Formula & System & Method & Remark & ΔE_vac (P+ surface minus P− surface) [eV] \\
\hline
freestanding (001)-oriented ZrO2 thin film 6 cation layers thick, cut from the ferroelectric orthorhombic Pca2_1 phase & polar axis ∥ c, H2O coverage of 1 per 27 Å² cell on each face, face signs from as-cut P & HSE06 on r2SCAN+rVV10 geometries & not checked against measurements; the film left that phase as it relaxed, and what it became depends on the search; sensitive to the arrangement of H & -0.44 \\
a free-standing (0001) film of 6 cation layers cut from wurtzite (P63mc) ZnO & 2×2 cell, with 1 × (OH⁻ added on the positive face and H⁺ added on the negative face) per 36 Å² cell & LDA on r2SCAN+rVV10 geometries & not checked against measurements; unsure, as the film's gap is nearly or fully closed in r2SCAN+rVV10; sensitive to the arrangement of H & -3.49 \\
a free-standing (101) film of 4 cation layers cut from polar orthorhombic (Pca21) Hf0.5Zr0.5O2 & polar axis c, Hf and Zr in alternate planes, with 1 × (OH⁻ added on the positive face and H⁺ added on the negative face) per 37 Å² cell & PBEsol on r2SCAN+rVV10 geometries & not checked against measurements; sensitive to the arrangement of H & -0.17 \\